DFT results

hexagonal InAu6Li (space group P-6m2) by DFT-r2SCAN -> absorption of a small sphere in water (400 to 700 nm) 26 μm²/μm³, absorption of a small sphere in water (700 to 1350 nm) 1.9 μm²/μm³
Ba4Ir2CuZn (space group P-6m2) by r2SCAN+rVV10 -> absorption of a small sphere in water (400 to 700 nm) 20 μm²/μm³, absorption of a small sphere in water (700 to 1350 nm) 11 μm²/μm³
orthorhombic Y4PTe3 (space group Cmmm) by r2SCAN+rVV10 -> absorption of a small sphere in water (400 to 700 nm) 17 μm²/μm³, absorption of a small sphere in water (700 to 1350 nm) 14 μm²/μm³
tetragonal Au4RhSc5 (space group P4/mmm) by DFT-r2SCAN -> absorption of a small sphere in water (400 to 700 nm) 26 μm²/μm³, absorption of a small sphere in water (700 to 1350 nm) 7.9 μm²/μm³
orthorhombic CuBa (space group Pnma) by DFT-r2SCAN -> absorption of a small sphere in water (400 to 700 nm) 35 μm²/μm³, absorption of a small sphere in water (700 to 1350 nm) 7.3 μm²/μm³
tetragonal RuSmSi (space group P4/nmm) by DFT-r2SCAN -> absorption of a small sphere in water (400 to 700 nm) 17 μm²/μm³, absorption of a small sphere in water (700 to 1350 nm) 7.1 μm²/μm³
PdCu5Au4 (space group P4/mmm) by DFT-r2SCAN -> absorption of a small sphere in water (400 to 700 nm) 26 μm²/μm³, absorption of a small sphere in water (700 to 1350 nm) 2.9 μm²/μm³
LaRu2PN (space group Cmcm) by DFT-r2SCAN -> absorption of a small sphere in water (400 to 700 nm) 16 μm²/μm³, absorption of a small sphere in water (700 to 1350 nm) 5.3 μm²/μm³
tetragonal Bi2ZnLa (space group I4/mmm) by r2SCAN+rVV10 -> absorption of a small sphere in water (400 to 700 nm) 11 μm²/μm³, absorption of a small sphere in water (700 to 1350 nm) 4.5 μm²/μm³
monoclinic BiAu6Pd2 (space group C2/m) by DFT-r2SCAN -> absorption of a small sphere in water (400 to 700 nm) 20 μm²/μm³, absorption of a small sphere in water (700 to 1350 nm) 3.9 μm²/μm³
TiV4Fe5 (space group P4/mmm) by DFT-r2SCAN -> absorption of a small sphere in water (400 to 700 nm) 11 μm²/μm³, absorption of a small sphere in water (700 to 1350 nm) 5.9 μm²/μm³
Cu3InS4 (space group Pmn21) by DFT-r2SCAN -> absorption of a small sphere in water (400 to 700 nm) 6.6 μm²/μm³, absorption of a small sphere in water (700 to 1350 nm) 30 μm²/μm³
V5Cr4Rh (space group P4/mmm) by DFT-r2SCAN -> absorption of a small sphere in water (400 to 700 nm) 7.6 μm²/μm³, absorption of a small sphere in water (700 to 1350 nm) 4.5 μm²/μm³
Nd5Sb3 (space group P63/mcm) by r2SCAN+rVV10 -> absorption of a small sphere in water (400 to 700 nm) 14 μm²/μm³, absorption of a small sphere in water (700 to 1350 nm) 7.4 μm²/μm³
monoclinic AuTe2F (space group Cm) by r2SCAN+rVV10 -> absorption of a small sphere in water (400 to 700 nm) 14 μm²/μm³, absorption of a small sphere in water (700 to 1350 nm) 2.8 μm²/μm³
orthorhombic AlPt2Y6 (space group Immm) by DFT-r2SCAN -> absorption of a small sphere in water (400 to 700 nm) 21 μm²/μm³, absorption of a small sphere in water (700 to 1350 nm) 5.4 μm²/μm³
monoclinic Au6CaSb2 (space group C2/m) by DFT-r2SCAN -> absorption of a small sphere in water (400 to 700 nm) 16 μm²/μm³, absorption of a small sphere in water (700 to 1350 nm) 4.6 μm²/μm³
tetragonal Mn2NpSi2 (space group I4/mmm) by DFT-r2SCAN -> absorption of a small sphere in water (400 to 700 nm) 15 μm²/μm³, absorption of a small sphere in water (700 to 1350 nm) 4.6 μm²/μm³
rhombohedral ZnCuPdY (space group R3m) by DFT-r2SCAN -> absorption of a small sphere in water (400 to 700 nm) 28 μm²/μm³, absorption of a small sphere in water (700 to 1350 nm) 3.8 μm²/μm³
orthorhombic Au3Ca2 (space group Cmcm) by DFT-r2SCAN -> absorption of a small sphere in water (400 to 700 nm) 26 μm²/μm³, absorption of a small sphere in water (700 to 1350 nm) 11 μm²/μm³
tetragonal Ag2MgSc (space group P4/mmm) by DFT-r2SCAN -> absorption of a small sphere in water (400 to 700 nm) 22 μm²/μm³, absorption of a small sphere in water (700 to 1350 nm) 7.0 μm²/μm³
monoclinic Al4Ga2Zn5 (space group C2/m) by DFT-r2SCAN -> absorption of a small sphere in water (400 to 700 nm) 5.3 μm²/μm³, absorption of a small sphere in water (700 to 1350 nm) 1.5 μm²/μm³
hexagonal Sn3Au7Y3 (space group P63/m) by DFT-r2SCAN -> absorption of a small sphere in water (400 to 700 nm) 15 μm²/μm³, absorption of a small sphere in water (700 to 1350 nm) 5.1 μm²/μm³
monoclinic CoNi3Se8 (space group C2/m) by r2SCAN+rVV10 -> absorption of a small sphere in water (400 to 700 nm) 17 μm²/μm³, absorption of a small sphere in water (700 to 1350 nm) 4.5 μm²/μm³